compound & space group & system & functional & remark & average volume per atom [Å³/atom] \\
\hline
Sn2Sb2Te5 & Cm & - & r2SCAN & - & 34.1 \\
Hf3CO2 & I4/mmm, #139 & - & BEEF-vdW & - & 12.3 \\
Na3AlGa2O6 & C2/m & - & PBEsol & - & 10.0 \\
BaSr3Mg2Sb4 & Cm, #8 & - & LDA & - & 33.3 \\
CsHgBiF6 & P312, #149 & - & HSE06 & - & 23.7 \\
La2Fe2O3S2 & I4/mmm, #139 & - & HSE06 & - & 16.4 \\
TiZr & I4/mmm & - & HISS & - & 20.4 \\
HfZrTa2N2 & Imma, #74 & - & HSE06 & - & 14.2 \\
CuCd2GaSe4 & I-4, #82 & - & r2SCAN & - & 25.1 \\
Mg2LiInSe4 & Cm, #8 & - & SG4 & - & 25.9 \\
Li2BaI4 & C2/m & - & LC-ωPBE & - & 42.1 \\
GaAl2As3 & I-4m2, #119 & -2.4% biaxial strain in the (110) plane & GFN1-xTB (tight binding) & - & 21.9 \\
Ga3AlN2P2 & Cm, #8 & -0.75% uniaxial strain along [010] & AM05 & - & 15.3 \\
Ge7S2SeTe4 & R3m, #160 & - & vdW-DF3-opt1 & - & 24.1 \\
MgRhAgGa & F-43m, #216 & - & optB88-vdW & - & 15.8 \\
CO & Pnma, #62 & - & rVV10 & doubtful: two programs disagree under rVV10 & 19.0 \\
Pb4Sn2SeSTe4 & Cm, #8 & - & r2SCAN & doubtful: the cells may differ in a second way, such as a distortion that only some of them made, so their differences needn't come from the stated change & 32.3 \\
Ca2HgNSb & P4/mmm, #123 & - & r2SCAN & - & 21.8 \\
K4GaB3C4 & Imm2 & - & HSE06 & - & 13.1 \\
Ba2MgTeO6 & Fm-3m & - & rSCAN & - & 13.4 \\
Mg2ZnN2 & I4/mmm, #139 & +1% uniaxial strain along [100] & r2SCAN & - & 11.9 \\
ZnPbP2 & I-42d & - & SevenNet-l3i5+D3(BJ) (machine-learned potential) & - & 24.0 \\
CdGa2O4 & P-42m, #111 & - & PBEsol & - & 14.0 \\
Li4CuNBrCl & Imm2, #44 & -0.5% biaxial strain in the (010) plane & r2SCAN & - & 16.3 \\